Simulation summary

r2SCAN gives CaRu$_2$Zn$_2$B (No. 123) a site moments (Ru) of 0.17 μB.